TiNbAlC in P$\bar{3}$m1; DFT (PBE); electronic density of states near the Fermi level (within about 0.2 eV) 0.299 states/eV per atom
HfZr2N3 in I4/mmm, C substituting for N (next to 4 Hf and 2 Zr), 16.7% C; DFT-LDA; electronic density of states near the Fermi level (within about 0.4 eV) 0.293 states/eV per atom
L12 Fe$_{3}$Ni (111) surface, 4.0-Å-thick slab; EAM (force field); specific surface energy 1.6 J/m²
Mo2CrWB16 in P-1; MACE-MPA-0 (machine-learned potential); isotropic shear modulus μ (Hill approximation) 214.6 GPa; aggregate Young's modulus Y (VRH) 513.3 GPa; highest Gamma-point phonon wavenumber of the calculated cell 855.7 cm⁻¹; enthalpy of mixing ΔH$_{mix}$ from the C2/m end members MoCrB$_{8}$ and MoWB$_{8}$ 2.735 meV/atom
SrAgSF (100) surface in P4/nmm, 4.0-Å-thick slab; HSE06@PBE; electron affinity 3.1 eV
Ba2TaZrO6 in P4/mmm, neutral Ba vacancy, 30-atom cell; SCAN; electronic density of states near the Fermi level (within about 0.4 eV) 0.089 states/eV per atom
GaAlO$_{3}$ in R3c, Ge on the Al site, 1 in every 8 substituted; SevenNet-l3i5 (machine-learned potential); energy of substitution 4.7 eV
InGa$_{5}$Al$_{2}$As$_{8}$ in Pm; PET-OMat-S (machine-learned potential); enthalpy of formation -0.3 eV per atom
α′-Ag$_{3}$In in Pm$\bar{3}$m, Sn on the In site, 1 in every 8 substituted; r2SCAN+rVV10 (remark: doubtful); electronic density of states near the Fermi level (within about 0.4 eV) 0.304 states/eV per atom
NbW$_{2}$SnS$_{8}$ in P$\bar{6}$m2, P on the S site (site 2 of 4), 1 in every 24 substituted; rev-vdW-DF2; energy of substitution 2.1 eV
Na$_{3}$Cl$_{2}$Br (110) surface in I4/mmm, 5.7-Å-thick slab; DFT-LDA (remark: doubtful: it includes the strain energy of another functional's geometry); specific surface energy 0.3 J/m²
Co$_{3}$Ge$_{2}$ (11$\bar{2}$0) surface in P$\bar{6}$m2, 3.9-Å-thick slab; DFT (PBEsol); work function Φ 4.8 eV